Computed values

Within ωB97M-V//ωB97X-D3(BJ), gaseous BF(OH2) (name: aquafluoroboron) is found to have a B 2s weight in the excess-electron MO of the fragmented anion of 36 %, a B 2p weight in the excess-electron MO of the fragmented anion of 23 %, an O 2p weight in the excess-electron MO of the fragmented anion of 14 %, a F 2p weight in the excess-electron MO of the fragmented anion of 7 %, a contribution from outside the free atoms' occupied shells to the added electron's orbital in the fragmented anion of 19 % and an RMS radius of the excess-electron orbital in the fragmented anion of 2.0 Å.